Si: silicon with 2 B, 1 F and 1 H added, and 1 Si removed, in charge state −1, structure a519aa / r2SCAN / ΔE vs. initial structure -0.36 eV